Simulation summary

With PW91, we obtain for vanadium at the Mo position in Cr2MoSi6 in C222 (substituted fraction x = 1/4) (remark: doubtful: it includes the strain energy of another functional's geometry) a substitution energy of -0.20 eV. With HSE06@PBE, we obtain for the (11-20) surface of MgZnO2 in P3m1 (6.6 Å film) an IP of 7.30 eV.